PuBaNaCl<sub>6</sub> in P-31c, trigonal
functional: r2SCAN+rVV10
ΔH<sub>f</sub>: -2.53 eV atom⁻¹

ZnZr<sub>4</sub>GeC<sub>2</sub> in P-6m2, hexagonal
functional: r2SCAN
ΔH<sub>f</sub>: -0.75 eV atom⁻¹

In<sub>2</sub>AgBaGe in Imm2, orthorhombic
functional: r2SCAN
ΔH<sub>f</sub>: -0.43 eV atom⁻¹

Fr<sub>3</sub>KTe<sub>2</sub>O<sub>6</sub> in P-3m1, trigonal
functional: r2SCAN+rVV10
ΔH<sub>f</sub>: -1.64 eV atom⁻¹

MnCd<sub>4</sub>Se<sub>5</sub> in I-4, tetragonal
functional: r2SCAN+rVV10
ΔH<sub>f</sub>: -0.76 eV atom⁻¹

C5H8N4O3 in P21
functional: r2SCAN+rVV10
ΔH<sub>f</sub>: -0.26 eV atom⁻¹

KFe<sub>3</sub>H<sub>4</sub>P<sub>3</sub>O<sub>12</sub>F<sub>2</sub> in C2/c, monoclinic
functional: r2SCAN+U
ΔH<sub>f</sub>: -2.08 eV atom⁻¹

RuNiBa<sub>3</sub>SbO<sub>9</sub> in P-3m1, trigonal
functional: r2SCAN+U
ΔH<sub>f</sub>: -2.25 eV atom⁻¹

La3Ag4Sn2 in C2/m
functional: r2SCAN
ΔH<sub>f</sub>: -0.55 eV atom⁻¹

AcO<sub>2</sub>H in P2<sub>1</sub>, monoclinic
functional: r2SCAN
ΔH<sub>f</sub>: -2.75 eV atom⁻¹

Zn<sub>2</sub>Rh<sub>3</sub>Zr<sub>3</sub> in P6<sub>3</sub>/mcm, hexagonal
functional: r2SCAN
ΔH<sub>f</sub>: -0.67 eV atom⁻¹

Ni<sub>3</sub>Fe<sub>2</sub>La in P6/mmm, hexagonal
functional: r2SCAN
ΔH<sub>f</sub>: -0.13 eV atom⁻¹

Ir<sub>2</sub>Fe in I4/mmm, tetragonal
functional: r2SCAN
ΔH<sub>f</sub>: -0.07 eV atom⁻¹

SnY<sub>2</sub>N in R-3m, rhombohedral
functional: r2SCAN
ΔH<sub>f</sub>: -1.29 eV atom⁻¹

RbYSe2 in P63/mmc
functional: r2SCAN+rVV10
ΔH<sub>f</sub>: -2.04 eV atom⁻¹

CdNaRb<sub>2</sub>F<sub>6</sub> in Fm-3m, cubic
functional: r2SCAN
ΔH<sub>f</sub>: -2.56 eV atom⁻¹

Au<sub>3</sub>SbTe in R3m, rhombohedral
functional: r2SCAN+rVV10
ΔH<sub>f</sub>: 0.06 eV atom⁻¹

AlFePu in C2/m, monoclinic
functional: r2SCAN
ΔH<sub>f</sub>: -0.24 eV atom⁻¹

K2AcReO6 in Fm-3m
functional: r2SCAN
ΔH<sub>f</sub>: -2.37 eV atom⁻¹

RhSc<sub>2</sub>Y in Cmcm, orthorhombic
functional: r2SCAN
ΔH<sub>f</sub>: -0.52 eV atom⁻¹

RaSrBiCmO6 in P-1
functional: r2SCAN
ΔH<sub>f</sub>: -2.52 eV atom⁻¹

Pb<sub>5</sub>TlCl<sub>11</sub> in C2/m, monoclinic
functional: r2SCAN+rVV10
ΔH<sub>f</sub>: -1.34 eV atom⁻¹

PdMg<sub>4</sub>Sb in C2/c, monoclinic
functional: r2SCAN
ΔH<sub>f</sub>: -0.39 eV atom⁻¹

BeLi<sub>4</sub>H<sub>6</sub> in Cc, monoclinic
functional: r2SCAN
ΔH<sub>f</sub>: -0.38 eV atom⁻¹

Al<sub>7</sub>Co<sub>6</sub>Nd<sub>7</sub> in P4/mbm, tetragonal
functional: r2SCAN
ΔH<sub>f</sub>: -0.31 eV atom⁻¹

C<sub>28</sub>H<sub>16</sub>N<sub>4</sub>O<sub>2</sub>S<sub>2</sub> in P-1, triclinic
functional: r2SCAN+rVV10
ΔH<sub>f</sub>: 0.07 eV atom⁻¹

Ba2AuUS5 in Cmc21
functional: r2SCAN+rVV10
ΔH<sub>f</sub>: -1.74 eV atom⁻¹

C<sub>17</sub>H<sub>16</sub>ClCuN<sub>3</sub>O<sub>2</sub> in P2<sub>1</sub>, monoclinic
functional: r2SCAN+rVV10
ΔH<sub>f</sub>: -0.17 eV atom⁻¹

Rb4Hf3S14 in C2/c
functional: r2SCAN+rVV10
ΔH<sub>f</sub>: -1.29 eV atom⁻¹

PtNaCl<sub>5</sub> in C2/c, monoclinic
functional: r2SCAN+rVV10
ΔH<sub>f</sub>: -1.06 eV atom⁻¹

GaZn<sub>11</sub>Y in C2/m, monoclinic
functional: r2SCAN
ΔH<sub>f</sub>: -0.19 eV atom⁻¹

HgAgCs<sub>2</sub>Br<sub>5</sub> in Cmc2<sub>1</sub>, orthorhombic
functional: r2SCAN+rVV10
ΔH<sub>f</sub>: -1.18 eV atom⁻¹